{"compound": "GaAs", "system": "tungsten-on-gallium substitution, charge +1, spin 1, about Td symmetry", "method": "PBEsol on HSE06 geometries", "net spin magnetization summed over all As sites [electrons]": 0.24, "net spin magnetization summed over all Ga sites [electrons]": 0.34, "net spin magnetization summed over all W sites [electrons]": 1.41}